First-principles data

At the RPBE//rev-vdW-DF2 level, the surface reaction MoCl5_ads → MoCl4_ads + Cl_ads on Mo(110) with 10.7 × 10¹⁴ cm⁻² of preadsorbed O (slab cell with a surface area of 1.12 nm²) (remark: the layer has a lower arrangement that the search missed; the layer rearranges into a higher form than its reference, and a lower one may exist; further bonds break past the saddle) shows an ETS − E(gas-phase reactant) of 0.31 eV.